Computed values

1. Mn2FePd6Cu in I-4m2: r2SCAN meta-GGA maximum local magnetic moment 4.05 μ_B, net magnetization 0.00 T, magnitude of the spin polarisation P at the Fermi energy 0.0 %, E(lowest non-FM order) − E(FM) -111 meV per magnetic atom
2. CuNiBr4 in Pc: r²SCAN+U+rVV10 maximum local magnetic moment 1.62 μ_B, net magnetization 0.00 T, E(lowest non-FM order) − E(FM) -3.5 meV per magnetic atom
3. FeOBr (iron oxybromide) in Pmmn: r2SCAN meta-GGA maximum local magnetic moment 3.71 μ_B, net magnetization 0.00 T, E(lowest non-FM order) − E(FM) -169 meV per magnetic atom
4. Co2NbSn in Fm-3m: r2SCAN meta-GGA maximum local magnetic moment 1.45 μ_B, net magnetization 0.60 T, magnitude of the spin polarisation P at the Fermi energy 93 %, E(lowest non-FM order) − E(FM) 85 meV per magnetic atom; vs expt.: saturation moment per atom = 0.13 μB (L2_1)